formula; symmetry; case; theory; remark; activation barrier E_a for dissociating gaseous N2 on the surface, calculated with the RPBE functional [eV]
Ti3Si2; P4/mbm; (211) surface; RPBE; on (211), with the saddle 1.39 eV below the gas; 0.00
HfTi4N4; C2/m; (31-2) surface; RPBE; on (31−2), nearest to Ti; 0.02